transition-state theory on rev-vdW-DF2//r2SCAN+rVV10 predicts that the reaction C4H9S* + NH3 → BuSH + NH2* at a full inhibitor layer of butanethiol (bound by BuSH → C4H9S* + ½ H2; 6.1 per nm²) on clean tungsten (110) surface (1.48 nm² cell, gas at 10 Pa) (remark: r2SCAN+rVV10 missed its lab check on layers' densities and losses; includes a rearrangement of the surface; the loss may only thin the layer) has a log10 of the net rate per site in s⁻¹ at 150 °C, for this reaction in the absence of competing ones of -13.3, a log10 of the net rate per site in s⁻¹ at 250 °C, for this reaction in the absence of competing ones of -10.6, a log10 of the net rate per site in s⁻¹ at 350 °C, for this reaction in the absence of competing ones of -8.8 and a log10 of the net rate per site in s⁻¹ at 450 °C, for this reaction in the absence of competing ones of -7.4.
transition-state theory on r2SCAN+rVV10 predicts that the reaction Ge-H* + Ru(tmm)(CO)3 → Ge-Ru(CO)3(tmm·H)* (Ru(tmm)(CO)3 = tricarbonyl(trimethylenemethane)ruthenium) on Si0.5Ge0.5(100)-(2×1), with one H on each dimer atom (1.22 nm² cell, gas at 10 Pa) (remark: this method missed its lab check on sticking probabilities; a higher saddle may lie on the way; an unconfirmed saddle; from a constrained structure, not a true saddle; one random arrangement of the alloy) has a log10 of the net rate per site in s⁻¹ at 250 °C, for this reaction in the absence of competing ones of -10.7, a log10 of the net rate per site in s⁻¹ at 350 °C, for this reaction in the absence of competing ones of -8.9 and a log10 of the net rate per site in s⁻¹ at 450 °C, for this reaction in the absence of competing ones of -7.8.
transition-state theory on ωB97M-V//r2SCAN+rVV10 gives the reaction MoO2(acac)* + H2 → MoHO2* + Hacac on amorphous WO3 with 4.1 OH per nm² (a model of tungsten's native oxide), carrying the product of MoO2(acac)2 → MoO2(acac)* + acac* (1.46 nm² cell, gas at 10 Pa) (remark: not checked against measurements; a structure isn't fully relaxed; one patch of a glass that a learned potential made; the precursor's own reaction is doubtful) a log10 of the net rate per site in s⁻¹ at 150 °C, for this reaction in the absence of competing ones of -12.8, a log10 of the net rate per site in s⁻¹ at 250 °C, for this reaction in the absence of competing ones of -9.9, a log10 of the net rate per site in s⁻¹ at 350 °C, for this reaction in the absence of competing ones of -7.9 and a log10 of the net rate per site in s⁻¹ at 450 °C, for this reaction in the absence of competing ones of -6.4.
transition-state theory on ωB97M-V//r2SCAN+rVV10 predicts that the reaction Ru(cymene)(chd·H)* + H2 → RuH(cymene)(chd·H)* + H* (with that H on an atom that held the fragment) on amorphous SiO₂ with an OH density of 4.1 nm⁻² and an adsorbed O-Ru(cymene)(chd·H)* left by O-H* + Ru(cymene)(chd) (1.45 nm² cell, gas at 10 Pa) (remark: not checked against measurements; a by-product's leaving isn't counted; a lower path may exist; a product has no bond to the surface, and might desorb; one patch of a glass that a learned potential made; other bonds change too; the precursor's own reaction is doubtful; the product can fall back, so it assumes a further step that takes 1 s; the slab has a lower form) has a log10 of the net rate per site in s⁻¹ at 150 °C, for this reaction in the absence of competing ones of -10.1, a log10 of the net rate per site in s⁻¹ at 250 °C, for this reaction in the absence of competing ones of -7.7, a log10 of the net rate per site in s⁻¹ at 350 °C, for this reaction in the absence of competing ones of -6.5 and a log10 of the net rate per site in s⁻¹ at 450 °C, for this reaction in the absence of competing ones of -7.0.